ZrSn2S6 (space group C2/m) | HSE06@PBE | calculated direct band gap 1.981 eV
Al2NP (space group P3m1), (11-20) slab, 6.9 Å thin film | HSE | ionization energy 5.80 eV
TaSnS2Se2 (space group Pm) | r2SCAN+rVV10 | DOS near EF (about ±0.2 eV) 0.383 states/eV per atom
Ta2ZrN3 (space group P-62m), (10-10) surface, 9.2 Å film | r²SCAN | DOS near EF (about ±0.2 eV) 0.339 states/eV per atom